{"formula": "stannite Cu2CdSnTe4", "case": "V_Cu", "xc": "DD-RSH-CAM", "(1−/0) CTL above the VBM [eV]": 0.04, "(1−/0) CTL below the CBM [eV]": 0.82}
{"formula": "danburite (CaSi2B2O8)", "case": "(101) face, outermost layer 2 O, subsurface Ca, from the bulk band edges", "xc": "r²SCAN", "ionization potential [eV]": 7.6}
{"formula": "ScVO2(SeO3)2", "sg": "P21/c, monoclinic", "case": "Cl_O, 4e site, x = 0.42, y = 0.06, z = 0.13, in the growth limit that most favours the defect", "xc": "r2SCAN with HSE06 band edges", "formation energy at the VBM for charge state +1 [eV]": -0.77, "formation energy at the VBM for charge state 0 [eV]": 1.07, "formation energy at the VBM for charge state -1 [eV]": 5.08}
{"formula": "Ba2MnS3(100)", "sg": "Pnma, orthorhombic", "case": "outermost layer Ba, subsurface S (out of MnS), Ba, S, Mn (out of MnS) and S, from the bulk band edges", "xc": "HSE06", "electron affinity χ [eV]": 0.3}
{"formula": "molybdenum(IV) sulfide (MoS2)", "sg": "P63/mmc, hexagonal", "case": "N_S", "xc": "r2SCAN+rVV10 with HSE06 band edges", "remark": "The perfect crystal gains by a distortion that a defect or a carrier set off in another calculation, so it is probably unstable at 0 K, and these numbers are for the undistorted form", "(1−/0) CTL above the VBM [eV]": 0.53, "(1−/0) CTL below the CBM [eV]": 1.21}
{"formula": "hafnium dioxide (HfO2)", "sg": "Pca21, orthorhombic", "case": "Y_Hf–Ti_Hf", "xc": "PBE0", "remark": "the host may rearrange around Ti_Hf–Y_Hf(+1)", "binding energy Eb for (Ti_Hf–Y_Hf)^{1+} formed from Ti_Hf^{1+} + Y_Hf^{0} (positive = bound) [eV]": 0.39}
{"formula": "alpha-aluminium oxide", "sg": "R-3c, rhombohedral", "case": "Ca_Al–Ca_Al", "xc": "r²SCAN", "(1−/0) CTL above the VBM [eV]": 0.45, "(2−/1−) CTL above the VBM [eV]": 1.23}
{"formula": "La4Bi2S9", "sg": "Pnma, orthorhombic", "case": "V_S, 4c lattice site at (0.5, 0.25, 0.61) in reduced coordinates", "xc": "r2SCAN+rVV10 with HSE06 band edges", "remark": "further charges may be stable", "full width at half maximum of the emission band at room temperature for hole capture at charge 0 [eV]": 0.38}
{"formula": "stannite-type CuZn2InS4", "case": "V_In, growth conditions most conducive to defect formation", "xc": "r2SCAN with HSE06 band edges", "formation energy (EF = Eg/2) [eV]": 1.91}
{"formula": "orthorhombic yttrium trifluoride", "case": "interstitial As diffusion, -1 charge state", "xc": "HSE06", "Em (3D) [eV]": 0.95}
{"formula": "silver orthosilicate (Ag4SiO4)", "sg": "P42/n, tetragonal", "case": "Sr_Ag, μi fixed by the host's decomposition phases", "xc": "r2SCAN with HSE06 band edges", "remark": "further charges may be stable", "formation energy at the VBM for charge state +1 [eV]": 1.12, "formation energy at the VBM for charge state -1 [eV]": 4.47}
{"formula": "MgPd5As(001)", "sg": "P4/mmm, tetragonal", "case": "outermost layer As, subsurface 2 Pd", "xc": "r²SCAN", "vacuum work function [eV]": 4.9}
{"formula": "YMgInS4", "sg": "Imma", "case": "self-trapped hole", "xc": "r²SCAN", "E_trap [eV]": 0.08, "level position above the VBM [eV]": 0.85, "structural distortion energy ΔE_dist [eV]": 0.77}
{"formula": "La4AsP3(201)", "sg": "Cmmm, orthorhombic", "case": "outermost layer La4AsP3, subsurface La4AsP3", "xc": "r2SCAN+rVV10", "outward shift δz of outer La atoms with respect to mid-slab [angstrom]": -0.08, "outward shift δz of outer P atoms with respect to mid-slab [angstrom]": -0.07, "outward shift δz of outer As atoms with respect to mid-slab [angstrom]": 0.02}
{"formula": "wolframite-type magnesium tungsten oxide(010)", "sg": "P2/c, monoclinic", "case": "outermost layer 2 O, subsurface Mg, from the bulk band edges", "xc": "HSE06", "ionization potential [eV]": 8.1}
{"formula": "low-temperature 4H-strontium manganese trioxide(010)", "case": "outermost layer half a plane of Sr2O2, subsurface 2 O", "xc": "r2SCAN+U", "lowest empty surface level below the bottom of the conduction band [eV]": 0.33, "tensile surface stress τ averaged over in-plane directions [N/m]": 0.2}